In2Ga2Sb3As (space group P4mm)
functional: HISS
remark: doubtful: the cell and its end members may not have kept one structure
energy of mixing from InGaSb2 and InGaAs2 in the P4/nmm structure: 11.46 meV/atom